DFT results

HSE06, with r2SCAN's spin-orbit correction predicts that Br4 Cd1 Cl2 Pb1 Rb2 [P21/c, No. 14] (wavelength: 266, thickness: 1200, diameter: 40, bias: 3, gap: HSE06, bands: semilocal) has a calculated absorber energy bandgap (Eg) in the photodiode of 3.09 eV. PBEsol gives C2 Re3 W1 [P63/mmc, No. 194] a total magnetic moment per atom of 0.00 μ_B/atom. r2SCAN+U predicts that Cu2 O7 Sr4 [P4/mbm, No. 127] has a total magnetic moment per atom of 0.00 μ_B/atom. r2SCAN gives Ge1 O5 Sc2 [C2/c, No. 15] a formation enthalpy of -3.12 eV/atom. r2SCAN+rVV10 gives PbBi3 [R-3m] (no spin) a mass density of 10.02 g cm⁻³, an E_coh of 2.64 eV/atom and a density of states at the Fermi level of 0.428 per eV per atom. HSE06 with spin-orbit coupling where it matters, at 300 K gives silicon phosphide (SiP) [P-62c, No. 190] (carriers: electrons) a density of states effective mass for electrons mde with the HSE06 hybrid functional of 3.07 m₀. HSE06 gives SrMgPF [P4/nmm] a calculated min. direct gap of 2.47 eV, a mass density of 3.38 g cm⁻³ and an energy above the convex hull of competing phases of 30 meV atom⁻¹. r2SCAN gives HfZr2Pd [P4mm] a total magnetic moment per atom of 0.00 μ_B/atom.